According to DFT-LDA, Br₂Pb₂S [R3̄m] has an orientationally averaged effective hole mass (harmonic average) of 0.479 mₑ, a G_VRH of 15.27 GPa, a VRH Young's modulus of 39.52 GPa, a C11 of 59.31 GPa and a C12 of 20.16 GPa. According to SevenNet-l3i5 (machine-learned potential), Mo₄NbRu [Cmmm] has an average volume per atom of 16.0 Å³ per atom.